Calculated properties

tetragonal SrNiSi$_{3}$ in I4mm, #107 by DFT-r2SCAN → shear modulus 64 GPa, Young's modulus 157 GPa
orthorhombic Pr$_{3}$NiGa in Pmc2$_{1}$, #26 by DFT-r2SCAN → shear modulus 16 GPa, Young's modulus 43 GPa
tetragonal Nb$_{2}$CuSi$_{2}$ in P4/mbm, #127 by DFT-r2SCAN → shear modulus 89 GPa, Young's modulus 231 GPa
rhombohedral Hg$_{2}$In$_{2}$Te in R$\bar{3}$m, #166 by r2SCAN+rVV10 → shear modulus 11 GPa, Young's modulus 30 GPa
orthorhombic Ta$_{5}$B$_{6}$ in Cmmm, #65 by r2SCAN+rVV10 → shear modulus 233 GPa, Young's modulus 558 GPa
triclinic Tb$_{7}$Cu$_{3}$Te$_{12}$ in P1, #1 by r2SCAN+rVV10 → shear modulus 23 GPa, Young's modulus 59 GPa
orthorhombic Y$_{2}$Se in Cmcm, #63 by DFT-r2SCAN → shear modulus 38 GPa, Young's modulus 95 GPa
Sr3Sc4O9 in R3 by DFT-r2SCAN → shear modulus 66 GPa, Young's modulus 171 GPa
orthorhombic MoPd$_{3}$ in Pmmn, #59 by DFT-r2SCAN → shear modulus 82 GPa, Young's modulus 220 GPa
monoclinic Y$_{4}$Co$_{4}$Ga in C2/m, #12 by DFT-r2SCAN → shear modulus 28 GPa, Young's modulus 75 GPa
cubic ZrNb$_{2}$W in Fm$\bar{3}$m, #225 by DFT-r2SCAN → shear modulus 38 GPa, Young's modulus 106 GPa
Ti3NbIn2C2 in P3m1 by DFT-PBEsol → shear modulus 105 GPa, Young's modulus 256 GPa
orthorhombic GdSbTe$_{3}$ in Pnma, #62 by r2SCAN+rVV10 → shear modulus 18 GPa, Young's modulus 45 GPa
cubic NbFe$_{3}$Ni$_{12}$ in Im$\bar{3}$m, #229 by DFT-r2SCAN → shear modulus 99 GPa, Young's modulus 259 GPa
orthorhombic ZrNb$_{3}$ in Immm, #71 by DFT-r2SCAN → shear modulus 31 GPa, Young's modulus 86 GPa; vs expt.: Nb0.75Zr0.25 (alloy): Young's modulus 77.2 GPa (polycrystal, 77 K, 0.25 mm wire)
tetragonal La$_{2}$In$_{3}$Sn$_{3}$ in P4mm, #99 by DFT-r2SCAN → shear modulus 21 GPa, Young's modulus 56 GPa
trigonal NaAlP$_{2}$S$_{6}$ in P$\bar{3}$1c, #163 by DFT-r2SCAN → shear modulus 14 GPa, Young's modulus 34 GPa
hexagonal Rh$_{3}$Sn in P6$_{3}$/mmc, #194 by DFT-r2SCAN → shear modulus 82 GPa, Young's modulus 218 GPa
tetragonal KNb$_{4}$O$_{5}$F in P4/mmm, #123 by DFT-r2SCAN → shear modulus 96 GPa, Young's modulus 241 GPa
tetragonal Cd$_{2}$SnSiAs$_{4}$ in I$\bar{4}$, #82 by DFT-r2SCAN → shear modulus 29 GPa, Young's modulus 76 GPa
As2OS2 in P-1 by r2SCAN+D4 → shear modulus 14 GPa, Young's modulus 33 GPa
trigonal Ni$_{2}$In$_{3}$ in P$\bar{3}$m1, #164 by DFT-r2SCAN → shear modulus 55 GPa, Young's modulus 142 GPa
orthorhombic ScSiH in Cmcm, #63 by DFT-r2SCAN → shear modulus 69 GPa, Young's modulus 169 GPa
Cu2Ga2Te3S in C2 by DFT-r2SCAN → shear modulus 30 GPa, Young's modulus 78 GPa